Simulation summary

| crystal | case | theory | min. Pd-C distance (centre to ligand) [angstrom] | largest Pd–C separation between centre and ligand [angstrom] | MeCp-Pd-allyl angle [degrees] |
|---|---|---|---|---|---|
| gaseous Pd(MeCp)(allyl) | name: (allyl)(methylcyclopentadienyl)palladium | ωB97X-D3(BJ) | 2.076 | 2.418 | 175 |